Simulation summary

| formula | symmetry | case | method | remark | result |
|---|---|---|---|---|---|
| Mg2SnZnO4 | Pmm2, orthorhombic | point defect Al_Zn, 1 of 4 replaced | LDA | doubtful | net μ_spin per cell 0.001 Bohr magnetons; maximum local spin moment 0.000 Bohr magnetons |
| stishovite (SiO2) | P42/mnm | Li substituting for Si, 1 in 8 | PBEsol | doubtful: the moment doesn't fit the electron count, so bands are partly filled on this k-mesh | net μ_spin per cell 1.932 Bohr magnetons; maximum local spin moment 0.233 Bohr magnetons |
| Cd3SSe2 | P6_3mc, hexagonal | neutral point defect Cd_i, supercell of 48 atoms | r2SCAN+D3(BJ)-ATM | doubtful | net μ_spin per cell 0.222 Bohr magnetons; maximum local spin moment 0.066 Bohr magnetons |
| W2CrSe4Te2 | P3m1, trigonal | neutral point defect V_Cr, supercell of 36 atoms | optB88-vdW | doubtful: the moment doesn't fit the electron count, so bands are partly filled on this k-mesh | net μ_spin per cell 5.032 Bohr magnetons; maximum local spin moment 1.843 Bohr magnetons |
| BaY2O4 | Fd-3m, cubic | neutral point defect V_Ba, supercell of 28 atoms | r2SCAN+D3(BJ) | - | net μ_spin per cell 2 Bohr magnetons; maximum local spin moment 0.470 Bohr magnetons |
| Mn2NiPd9Ga2 | Cmmm, orthorhombic | middle pair | PBEsol | doubtful | net μ_spin per cell 16.85 Bohr magnetons; energy change ΔE on forming the pair from isolated defects -0.095 eV |
| HP2-SiS2 | - | point defect Na_Si (site 3 of 3), 1 of 12 replaced | r2SCAN+D3(BJ) | - | net μ_spin per cell 1 Bohr magnetons; maximum local spin moment 0.278 Bohr magnetons |
| MgGeNb2O8 | Cm, monoclinic | point defect Sn_Nb (site 2 of 2), 1 of 8 replaced | r2SCAN | - | net μ_spin per cell 1 Bohr magnetons |
| BaWO4 | C2/c, monoclinic | point defect Sb_W, 1 of 4 replaced | vdW-DF | - | net μ_spin per cell 1 Bohr magnetons; maximum local spin moment 0.189 Bohr magnetons |
| Ra2ZrO4 | I4/mmm, tetragonal | neutral point defect V_Zr, supercell of 35 atoms | PBEsol | - | net μ_spin per cell 4 Bohr magnetons; maximum local spin moment 0.577 Bohr magnetons |
| RbAuI4O12 | P1 | neutral Au interstitial, 36-atom cell | r2SCAN | - | net μ_spin per cell 1 Bohr magnetons; maximum local spin moment 0.516 Bohr magnetons |
| stannite Cu2CdSnSe4 | I-42m | Pd substituting for Cu, 1 in 8 | HSE06 | doubtful | net μ_spin per cell 1 Bohr magnetons; maximum local spin moment 0.430 Bohr magnetons |
| BeLa3CrS7 | P6_3, hexagonal | neutral point defect O_i, supercell of 24 atoms | TM | not the ground state | net μ_spin per cell 6 Bohr magnetons; maximum local spin moment 2.839 Bohr magnetons |
| Sr3MnN3 | Cmcm, orthorhombic | neutral point defect V_N (site 2 of 2), supercell of 28 atoms | PBEsol | - | net μ_spin per cell 1 Bohr magnetons; maximum local spin moment 2.212 Bohr magnetons |
| molybdite (MoO3) | - | point defect Fe_Mo, 6.25% Fe doping | rVV10 | doubtful: the cells may differ in a second way, such as a distortion that only some of them made, so their differences needn't come from the stated change | net μ_spin per cell 4 Bohr magnetons; maximum local spin moment 2.839 Bohr magnetons |
| La5Ru3Ga2 | I2_13, cubic | point defect Zn_Ga, 1 of 8 replaced | r2SCAN | doubtful | net μ_spin per cell 0.995 Bohr magnetons |
| AgAlO2 | P6_3/mmc, hexagonal | vanadium at the Ag position, 1 of 8 replaced | PBEsol | doubtful: the moment doesn't fit the electron count, so bands are partly filled on this k-mesh | net μ_spin per cell 3.57 Bohr magnetons; maximum local spin moment 2.057 Bohr magnetons |
| InGa6AlN8 | F-43m, cubic | neutral point defect N_i, supercell of 32 atoms | PBEsol | doubtful: the moment doesn't fit the electron count, so bands are partly filled on this k-mesh | net μ_spin per cell 1.101 Bohr magnetons; maximum local spin moment 0.376 Bohr magnetons |
| SrCaSn | P31m, trigonal | neutral point defect V_Sn (next to 6 Ca and 3 Sr), supercell of 27 atoms | TM | doubtful | net μ_spin per cell 0.270 Bohr magnetons; maximum local spin moment 0.007 Bohr magnetons |
| chalcopyrite AgGaS2 | - | point defect Ru_Ga, 1 of 10 replaced | PBEsol | - | net μ_spin per cell 1 Bohr magnetons; maximum local spin moment 0.477 Bohr magnetons |
| V2Si2O7 | Fd-3m, cubic | point defect S_O (next to 4 V), 1 of 28 replaced | r2SCAN+rVV10 | - | net μ_spin per cell 16 Bohr magnetons; maximum local spin moment 1.577 Bohr magnetons |
| Ba2ScAsO6 | Fm-3m, cubic | point defect Ge_As, 1 of 4 replaced | r2SCAN+rVV10 | doubtful | net μ_spin per cell 0.330 Bohr magnetons; maximum local spin moment 0.030 Bohr magnetons |
| CrIr2Rh | P4/mmm, tetragonal | neutral point defect V_Rh, supercell of 32 atoms | r2SCAN+rVV10 | doubtful | net μ_spin per cell 12.52 Bohr magnetons |
| NaAgN2O4 | Fdd2, orthorhombic | neutral point defect V_N (site 2 of 2), supercell of 32 atoms | WC | - | net μ_spin per cell 1 Bohr magnetons; maximum local spin moment 0.489 Bohr magnetons |
| Ba3Ga3Si2NbO14 | P321 | Al substituting for Si, 1 in 4 | r2SCAN+rVV10 | - | net μ_spin per cell 1 Bohr magnetons; maximum local spin moment 0.358 Bohr magnetons |
| Cd7Se3Te4 | R3m | Sb substituting for Se (site 1 of 3), 1 in 9 | AK13 | doubtful | net μ_spin per cell 1 Bohr magnetons |
| Sr2SnF8 | C2/m, monoclinic | point defect Sb_Sn, 1 of 4 replaced | r2SCAN+rVV10 | - | net μ_spin per cell 1 Bohr magnetons; maximum local spin moment 0.223 Bohr magnetons |
| ferroelectric orthorhombic HfO2 | - | point defect Ca_Hf, 1 of 8 replaced | optB88-vdW | - | net μ_spin per cell 1.999 Bohr magnetons; maximum local spin moment 0.412 Bohr magnetons |
| Mg2Ag4Ga2OF13 | Pm, monoclinic | middle pair | PBEsol | - | net μ_spin per cell 2 Bohr magnetons; maximum local spin moment 0.393 Bohr magnetons; energy change ΔE on forming the pair from isolated defects -0.046 eV |
| CaInCl3 | Cmcm, orthorhombic | neutral point defect V_Cl (site 2 of 2), supercell of 30 atoms | Hartree-Fock | - | net μ_spin per cell 1 Bohr magnetons; maximum local spin moment 0.112 Bohr magnetons |
| Ca2SnO4 | Pbam, orthorhombic | point defect Nb_Sn, 1 of 4 replaced | PBEsol | doubtful | net μ_spin per cell 0.500 Bohr magnetons |
| NiAl | P-3m1 | Ga substituting for Al (next to 9 Al and 3 Ni), 1 in 27 | PBEsol | doubtful: the cells may be in different spin or electronic states, so their differences needn't come from the stated change | net μ_spin per cell 6.241 Bohr magnetons |